According to SG4, MgHg4Zn2S7 (space group Imm2, no. 44) has an orientationally averaged effective hole mass (harmonic average) of 0.182 m_e.
At the r²SCAN level, Al3Sc2In2N7 (space group I4/mmm, no. 139) (biaxially strained by -0.75% in the (001) plane) shows an orientationally averaged effective hole mass (harmonic average) of 0.535 m_e, a strain energy Es of 1.542 meV atom⁻¹ and a half-trace of the in-plane stress tensor (compression negative) of -2.920 GPa.
According to PBEsol, Rb3K2LiBi2 (space group R-3m) (remark: doubtful: the gap is so narrow that the bands may be inverted) has an orientationally averaged effective hole mass (harmonic average) of 1.044 m_e.
At the PBEsol level, Rb2K2MgBi2 (space group R-3m, no. 166) (remark: doubtful: the gap is so narrow that the bands may be inverted) shows an orientationally averaged effective hole mass (harmonic average) of 1.292 m_e.
According to r²SCAN, Ga5N2P2As (space group C2) (C2 order) has an orientationally averaged effective hole mass (harmonic average) of 0.235 m_e and an energy relative to the Imm2 ordering of -2.059 meV atom⁻¹.
According to WC, VPO5 (space group P4_2/mbc, no. 135) (+2% axial strain along [001] at fixed cross-section) (remark: doubtful) has an orientationally averaged effective hole mass (harmonic average) of 6.055 m_e.
At the r²SCAN level, Al3As2Sb (space group P31m, no. 157) shows an orientationally averaged effective hole mass (harmonic average) of 0.286 m_e.
At the TASK level, rock-salt NaF (space group Fm-3m, no. 225) (biaxially strained by -0.8% in the (001) plane) (remark: doubtful: differences from other cells or methods may come from unequal k-meshes, smearings or other settings) shows an orientationally averaged effective hole mass (harmonic average) of 5.216 m_e.
According to r²SCAN, NaInHfF6 (space group P312, no. 149) (remark: doubtful) has an orientationally averaged effective hole mass (harmonic average) of 1.874 m_e.
According to r²SCAN, Mg2Cd2ZnS5 (space group P1, no. 1) (P1 atomic arrangement with 60% mixed pairs) has an orientationally averaged effective hole mass (harmonic average) of 0.569 m_e and an energy relative to the Cm ordering of -1.956 meV atom⁻¹.
According to WC, AgHgSI (space group Pmma, no. 51) (+2.4% equibiaxial strain in (001), other strain components zero) has an orientationally averaged effective hole mass (harmonic average) of 1.468 m_e.
According to LDA, Mg2Cd2SSe3 (space group P3m1, no. 156) has an orientationally averaged effective hole mass (harmonic average) of 0.363 m_e.